Computed values

PdNi4Cu4In3 (P3m1), at 3 GPa | HISS | density of states within about 0.4 eV of the Fermi level: 0.297 states/eV per atom
Sc3Hf2TaPt6 (Cmmm) | DFT-LDA | density of states within about 0.4 eV of the Fermi level: 0.825 states/eV per atom
ordered La4BiTe2Se0.5S0.5 (C2/m) | GGA-PBEsol | density of states within about 0.4 eV of the Fermi level: 0.547 states/eV per atom | shear modulus (Hill average): 30.56 GPa | Young's modulus (Hill average): 78.89 GPa | Poisson's ratio (Hill average): 0.291 | longitudinal speed of sound in a polycrystal: 3.831 km/s | transverse speed of sound in a polycrystal: 2.081 km/s
Cu2Ca3O4Cl2 (I4/mmm) | r²SCAN | density of states within about 0.4 eV of the Fermi level: 0.142 states/eV per atom
ordered SnTaS0.5Se3.5 (P3m1), biaxially strained by -1.6% in the (0001) plane | r2SCAN+D3(BJ) | density of states within about 0.4 eV of the Fermi level: 0.306 states/eV per atom | energy relative to the unstrained cell: 6.384 meV/atom | mean in-plane stress, positive in tension: -2.731 GPa
InAg2O4 (I4_1/a) | r²SCAN | density of states within about 0.4 eV of the Fermi level: 0.470 states/eV per atom
Au4PdY (Cmcm) | SG4 | density of states within about 0.4 eV of the Fermi level: 0.332 states/eV per atom | energy relative to the R3m structure: 18.01 meV/atom
W3VSe8 (Pmm2) | GFN1-xTB (tight binding) | density of states within about 0.4 eV of the Fermi level: 0.420 states/eV per atom
Ti2WTa3C6 (P-3m1), under uniaxial strain of -0.5% in the [11-20] direction | r²SCAN | density of states within about 0.4 eV of the Fermi level: 0.314 states/eV per atom | energy relative to the unstrained cell: 0.401 meV/atom | uniaxial stress, positive in tension: -2.586 GPa
In6Pd2Ni2Ca (Amm2) | HSE | density of states within about 0.4 eV of the Fermi level: 0.336 states/eV per atom
Al2Cu6CoRu3 (Cm), [010] axis strained by +4.5%, remaining dimensions unchanged | r²SCAN | density of states within about 0.4 eV of the Fermi level: 0.556 states/eV per atom | spin polarisation near the Fermi level: -11.70 % | largest spin moment on one atom: 2.096 μB
Co3U (R-3m), (0001) biaxial strain, ε_∥ = +4.5%, ε_⊥ = 0 | DFT-LDA | density of states within about 0.4 eV of the Fermi level: 1.858 states/eV per atom | largest spin moment on one atom: 0.000 μB
UB12 (Fm-3m) | r2SCAN-L | density of states within about 0.4 eV of the Fermi level: 0.298 states/eV per atom
PdCoSrO6 (P-31m) | optPBE-vdW (remark: doubtful: a missing or small moment may come from starting with too little spin, or none) | density of states within about 0.4 eV of the Fermi level: 0.698 states/eV per atom | spin polarisation near the Fermi level: -20.16 %
Zn2Pd5Cd (P4_2/mmc) | r²SCAN | density of states within about 0.4 eV of the Fermi level: 0.335 states/eV per atom | energy relative to the I4/mmm order: -28.13 meV/atom
VZr2HfTe8 (P2/m) | rVV10 | density of states within about 0.4 eV of the Fermi level: 0.477 states/eV per atom | spin polarisation near the Fermi level: 42.34 % | shear modulus (Hill average): 17.69 GPa | Young's modulus (Hill average): 44.73 GPa | largest spin moment on one atom: 1.667 μB | Poisson's ratio (Hill average): 0.264